Calculated properties

PtWSe4 [C2/m, #12] by rVV10 -> formation energy per atom -0.15 eV per atom
Mg4RuCu3 [P4/mmm] by BEEF-vdW -> formation energy per atom -0.05 eV per atom
BaZrN2 [I-42d, #122] by PET-MAD-S 1.6 (machine-learned potential) -> formation energy per atom -1.48 eV per atom
Ba2I3Br [P-3m1] by LDA -> formation energy per atom -2.15 eV per atom
EuHg [R-3m, #166] by r²SCAN -> formation energy per atom -0.47 eV per atom
Ca3CdO4 [Pmmm, #47] by HSE06 -> formation energy per atom -2.55 eV per atom
Pd3Ga7 [Im-3m] by GGA-PBEsol -> formation energy per atom -0.45 eV per atom
L12-ordered Cu3Ag by r2SCAN-L -> formation energy per atom 0.10 eV per atom
TiWN [P4/nmm, #129] by SCAN (remark: doubtful: it includes the strain energy of another functional's geometry) -> formation energy per atom -1.15 eV per atom
Sc2Ag2Cu2CdIn [P-4m2, #115] by PET-MAD-S 1.6 (machine-learned potential) -> formation energy per atom -0.26 eV per atom
Lu3NbO7 [Pnma, #62] by r2SCAN+D3(BJ)-ATM -> formation energy per atom -3.61 eV per atom
NiAl2Cu5 [Pmmm, #47] by r²SCAN -> formation energy per atom -0.16 eV per atom